Calculated properties

CdCoO3 in P4/mmm, starting from the P4/mbm structure by LAK → D(E) averaged from about 0.4 eV below to about 0.4 eV above EF 0.413 states/eV per atom, spin polarization near the Fermi level -61.75 %, maximum local spin moment 2.089 μB
In2GaAs3 in P3m1 by DFT-PBEsol → Hill-averaged shear modulus GH 29.79 GPa, Young's modulus (Voigt–Reuss–Hill average) 76.42 GPa, single-crystal elastic constant C11 102.3 GPa, single-crystal elastic constant C12 38.05 GPa, single-crystal elastic constant C13 33.09 GPa, single-crystal elastic constant C33 115.0 GPa